First-principles data

HSE06 run on 4H-SiC [P63mc], interstitial Ti, 4H polytype, charge 0, spin 1, about Cs symmetry, nucleus: Si with 4 C at 1.80 to 1.98 Å and 1 Ti at 2.20 Å, 2.2 Å from the atom with the most spin (remark: the ground state is unsure) finished: spin density integrated over the atom's Voronoi cell = 0.030 electrons, s contribution to the site's PAW-sphere spin magnetisation = -0.003 electrons, integrated p spin density inside the atomic PAW sphere = 0.002 electrons, d contribution to the site's PAW-sphere spin magnetisation = 0.011 electrons
HSE06 run on Si, Pt_Si-As_Si, charge 0, spin 1/2, about Cs symmetry, nucleus: Si with 1 Pt at 2.31 Å and 3 Si at 2.33 to 2.39 Å, 2.31 Å from the atom with the most spin finished: spin density integrated over the atom's Voronoi cell = 0.015 electrons, s contribution to the site's PAW-sphere spin magnetisation = -0.002 electrons, integrated p spin density inside the atomic PAW sphere = -0.005 electrons, d contribution to the site's PAW-sphere spin magnetisation = 0.005 electrons
DD-PBE0 on HSE06 geometries run on diamond-cubic Ge [Fd-3m], vacancy of Ge, at the measured lattice, charge -1, spin 1/2, about Cs symmetry, nucleus: Ge with 4 Ge at 2.45 to 2.49 Å, 2.49 Å from the atom with the most spin (remark: probably depends on the cell's size; sensitive to the k-mesh) finished: spin density integrated over the atom's Voronoi cell = 0.025 electrons
r²SCAN on HSE06 geometries run on alpha-quartz SiO2, Sc_Si, charge 0, spin 1/2, about C1 symmetry, nucleus: Si with 4 O at 1.60 to 1.63 Å, 4.17 Å from the atom with the most spin (remark: HSE06, which gave the structure, may spread the hole too far) finished: spin density integrated over the atom's Voronoi cell = 0.000 electrons
PBEsol on HSE06 geometries run on beta-Si3N4, O_i, charge +1, spin 1/2, about C1 symmetry, nucleus: Si with 1 O at 1.66 Å and 3 N at 1.68 to 1.70 Å, 2.73 Å from the atom with the most spin finished: spin density integrated over the atom's Voronoi cell = 0.014 electrons
r²SCAN on HSE06 geometries run on monoclinic HfO2, B_Hf, charge 0, spin 1/2, about C1 symmetry, nucleus: Hf with 7 O at 2.02 to 2.35 Å, 2.11 Å from the atom with the most spin finished: spin density integrated over the atom's Voronoi cell = -0.013 electrons
r²SCAN on HSE06 geometries run on zincblende Si0.5Ge0.5, Cu_Si, an ordered alloy, charge 0, spin 1/2, about Cs symmetry, nucleus: Si with 4 Ge at 2.40 to 2.41 Å, 5.99 Å from the atom with the most spin (remark: not the lowest state that a search found; not HSE06's ground state; probably depends on the cell's size; a mean over unlike nuclei or directions; sensitive to the k-mesh) finished: spin density integrated over the atom's Voronoi cell = 0.042 electrons
r²SCAN on HSE06 geometries run on Si2N2O [Cmc21, #36], H_i-O_N, charge -1, spin 1/2, about C1 symmetry, nucleus: Si with 1 O at 1.63 Å and 3 N at 1.73 Å, 4.99 Å from the atom with the most spin (remark: this charge is never the stable one) finished: spin density integrated over the atom's Voronoi cell = 0.010 electrons